Calculated properties

Compound; Symmetry; System; Functional; Remark; Result; measured
WTaO4; P-421m; -3% uniaxial strain along [100]; DFT-PBEsol; -; "density of states within about 0.4 eV of the Fermi energy 0.383 states/eV per atom; strain energy per atom 5.120 meV/atom; tension-positive uniaxial stress -4.387 GPa"; -
ReMo3S4Te4; Pm; +2.4% biaxial strain in the (001) plane; rev-vdW-DF2; -; "density of states within about 0.4 eV of the Fermi energy 0.406 states/eV per atom; strain energy per atom 13.80 meV/atom; ⟨σ∥⟩ (tension positive) 4.174 GPa"; -
MoW2S9; P-3m1; -; DFT-PBEsol; -; density of states within about 0.4 eV of the Fermi energy 0.633 states/eV per atom; -
W3Ti5C4; R3m; +1% biaxial strain in the (0001) plane, other dimensions held; DFT-PBEsol; -; "density of states within about 0.4 eV of the Fermi energy 0.680 states/eV per atom; strain energy per atom 3.723 meV/atom; ⟨σ∥⟩ (tension positive) 4.730 GPa"; -
Fe3CoPt3Ni5; Pmm2; -; PW91; -; "density of states within about 0.4 eV of the Fermi energy 0.856 states/eV per atom; spin polarisation of the electronic states near the Fermi level -47.96 %; largest local spin magnetic moment μ_spin 2.960 Bohr magnetons"; -
Fe (iron); I4/mmm; -; DFT-r2SCAN; -; "density of states within about 0.4 eV of the Fermi energy 1.102 states/eV per atom; largest local spin magnetic moment μ_spin 2.452 Bohr magnetons"; Fe (fcc, Fm-3m): ordered moment = 0.7 μB (for Fe, metastable fcc phase)
VSi5C6; P-4m2; +2.25% uniaxial strain along [001]; DFT-PBEsol; -; "density of states within about 0.4 eV of the Fermi energy 0.216 states/eV per atom; strain energy per atom 4.430 meV/atom; tension-positive uniaxial stress 6.366 GPa"; -
TiCrCN; Cm; +2.4% uniaxial strain along [010]; LAK; -; "density of states within about 0.4 eV of the Fermi energy 0.094 states/eV per atom; largest local spin magnetic moment μ_spin 2.595 Bohr magnetons; strain energy per atom 8.317 meV/atom; tension-positive uniaxial stress 11.20 GPa"; -
NiFe2; Cmcm; -; DFT-PBE; -; "density of states within about 0.4 eV of the Fermi energy 0.933 states/eV per atom; spin polarisation of the electronic states near the Fermi level -38.64 %; largest local spin magnetic moment μ_spin 2.575 Bohr magnetons; total-energy difference E − E(ordered I4/mmm) 18.25 meV/atom"; -
ordered W0.375Mo0.625N; P3m1; at 6 GPa; DFT-PBE; -; density of states within about 0.4 eV of the Fermi energy 0.377 states/eV per atom; -
Co6ZrGe6; P6/mmm; +1.6% biaxial strain in the (11-20) plane; DFT-PBEsol; -; density of states within about 0.4 eV of the Fermi energy 0.734 states/eV per atom; -
PbTiCSn; P3m1; at 2 GPa; DFT-PBEsol; -; density of states within about 0.4 eV of the Fermi energy 0.580 states/eV per atom; -
Co6ZrSi2Ge4; P-6m2; -; DFT-PBE; -; density of states within about 0.4 eV of the Fermi energy 0.652 states/eV per atom; -
GaInNAs; Cm; -; DFT-r2SCAN; -; density of states within about 0.4 eV of the Fermi energy 0.112 states/eV per atom; -
MoW2NbS8; P3m1; -; r2SCAN+D3(BJ); -; density of states within about 0.4 eV of the Fermi energy 0.195 states/eV per atom; -
Mo3Hf3C2N4; P-3m1; at 10 GPa; DFT-r2SCAN; -; density of states within about 0.4 eV of the Fermi energy 0.404 states/eV per atom; -
NbTaCN; Pmn21; -; DFT-PBE; -; "density of states within about 0.4 eV of the Fermi energy 0.507 states/eV per atom; total-energy difference E − E(ordered Imm2) 0.439 meV/atom"; -
MoTiSe4; P-3m1; on the lattice of WMoSe4; vdW-DF-C09; -; density of states within about 0.4 eV of the Fermi energy 0.305 states/eV per atom; -
Al12MoTaTi2; P4/mmm; -; DFT-PBE; -; density of states within about 0.4 eV of the Fermi energy 0.337 states/eV per atom; -
NbTi2HfSi8; Amm2; -; DFT-PBEsol; -; density of states within about 0.4 eV of the Fermi energy 0.339 states/eV per atom; -
ordered Al1.5Ga1.5N2As; P3m1; -; DFT (LDA); -; density of states within about 0.4 eV of the Fermi energy 0.138 states/eV per atom; -
Co2W2CS; Pmn21; +3% uniaxial strain along [010]; revTPSS; -; density of states within about 0.4 eV of the Fermi energy 0.573 states/eV per atom; -
Ti2Al3N3O4; I-4m2; -; DFT-PBEsol; doubtful; density of states within about 0.4 eV of the Fermi energy 0.330 states/eV per atom; -
Ti5Si3; P63/mcm; -; DFT-PBEsol; doubtful: the average over energy may be far from the value at the Fermi level itself, and can even change the other way; density of states within about 0.4 eV of the Fermi energy 0.692 states/eV per atom; -
AgVLu; Fmm2; -; revPBE; -; "density of states within about 0.4 eV of the Fermi energy 0.718 states/eV per atom; largest local spin magnetic moment μ_spin 2.297 Bohr magnetons"; -
As3Ga3N4Sb2; P3m1; on the lattice of In3Ga3N4Sb2; rVV10; -; density of states within about 0.4 eV of the Fermi energy 0.331 states/eV per atom; -
Co2Ni3Si10; I4/mmm; -3% biaxial strain in the (001) plane; optB88-vdW; -; density of states within about 0.4 eV of the Fermi energy 0.216 states/eV per atom; -
LaTe2 (lanthanum ditelluride); Pa-3; -; rVV10; doubtful; density of states within about 0.4 eV of the Fermi energy 0.860 states/eV per atom; -
PbZnCu2S4; Pmn21; -; DFT-r2SCAN; -; "density of states within about 0.4 eV of the Fermi energy 0.380 states/eV per atom; energy difference ΔE with respect to the I-4 phase 8.79 meV/atom"; -
VMn; Pm-3m; -; DFT-r2SCAN; -; density of states within about 0.4 eV of the Fermi energy 0.381 states/eV per atom; -
CdNi3Ge4O8; Pm; -; r2SCAN+rVV10; not the ground state; "density of states within about 0.4 eV of the Fermi energy 0.128 states/eV per atom; spin polarisation of the electronic states near the Fermi level -81.47 %; largest local spin magnetic moment μ_spin 1.617 Bohr magnetons"; -
AlHf; P4/mmm; -; DFT-PBEsol; -; "density of states within about 0.4 eV of the Fermi energy 0.713 states/eV per atom; total-energy difference E − E(ordered P-6m2) -162.7 meV/atom"; -